First-principles data

transition-state theory on r²SCAN+rVV10 (no better than guessing on published processes) predicts that the initial uptake of MoO2Cl2 after the inhibitor 3-hexyne (100 Pa; a layer with a one-molecule gap in each cell wherever it stays) on amorphous MoO3 surface (4.1 OH nm⁻²) representing the native oxide on Mo relative to the amorphous HfO2 surface (6.7 OH nm⁻²) (precursor at 10 Pa) (remark: this method missed its lab check on sticking probabilities; first steps on ideal surfaces, not a film's selectivity; one patch of a glass that a learned potential made; this approach missed its lab check on selectivity; uptake on oxidised Mo is rough) has an orders of magnitude in uptake-rate ratio, oxidized Mo over HfO2, at 250 °C of -5.4 and an orders of magnitude in uptake-rate ratio, oxidized Mo over HfO2, at 400 °C of -5.2.
DFT-r2SCAN gives carbon substituting for oxygen complexed with nitrogen substituting for oxygen (C(O)–N(O)) in bixbyite In2O3 [Ia-3] (charge +3, C1 symmetry, local vibrational mode: the 3rd highest of 7) a modal KE fraction (O neighbour, 1.35 Å from defect C) of 0.39, a modal KE fraction (O neighbour, 1.32 Å from defect C) of 0.27, a fractional contribution of the defect's nitrogen atom to the kinetic energy of the mode of 0.24, a fractional contribution of the defect's carbon atom to the kinetic energy of the mode of 0.10 and an angle of the mode eigenvector to a ⟨111⟩ axis at the defect's nitrogen atom of 11 degrees.
one-shot HSE06 on r²SCAN+rVV10 orbitals and geometries gives a free-standing (0001) film of 5 cation layers cut from layered hexagonal (P63/mmc) GaN (indexed on a 3.3 × 3.3 × 4.7 Å cell, bare) (remark: not checked against measurements) a surface energy σ (mean of both faces) of 0.32 J m-2, a relative energy (bulk P63mc wurtzite taken as zero) of 570.2 meV per cation and an energy of the crystal that it was cut from relative to the bulk wurtzite (P63mc) phase of 494.8 meV per cation.
RPBE//rev-vdW-DF2 predicts that the reaction Ru(EtCp)(dmpd)* + H* → Ru(dmpd)* + EtCpH* on Ru(0001) precovered with 5.0 H per nm² (1.59 nm² cell, EtCpH: 1-ethylcyclopentadiene, dmpd: 2,4-dimethylpentadienyl) (remark: the search may have missed a lower arrangement of the layer; the path may rise further; only an estimate, as no saddle converged) has a ΔE‡ from the separately adsorbed reactants of 1.04 eV.
LAK on r²SCAN geometries predicts that a Ga atom (bonded to 4 O at 1.85 Å) in amorphous In-Ga mixed oxide with a molar In-to-Ga ratio of 1:5 (defect-free, quenched sample 2) (remark: such values missed their lab check; a learned potential made the glass) has a nuclear quadrupole coupling constant C_Q of ⁷¹Ga of 16.7 MHz.
r²SCAN on r²SCAN+rVV10 geometries predicts that a free-standing (001) film of 6 cation layers cut from monoclinic (P21/c) HfO2 (2×1 cell, bare, doped with 2 Y for Hf and 1 O vacancy per 53 Å² cell, dopants in the middle layers) (remark: not checked against measurements; the doped film is only metastable) has an energy of solution of cubic bixbyite Y2O3 with formation of monoclinic HfO2 of 0.850 eV per Y and an absolute change on doping in the vacuum-level difference between the two faces of 0.15 eV.
r²SCAN-D4//ωB97X-D3(BJ) predicts that dissociative ionization of gas-phase GeClI by electron impact to give GeCl⁺ + I + 2e⁻ (remark: not checked against measurements) has a thermodynamic energy threshold E_thr at 0 K of 10.31 eV.
DFT-PBEsol gives complex of one Si atom on an Ta site and one Ta vacancy in hexagonal TaSi2 [P6222] (remark: the same calculation in r2SCAN missed its lab check on diffusion in compounds) an effective formation energy at 300 °C and exact stoichiometry of 5.00 eV.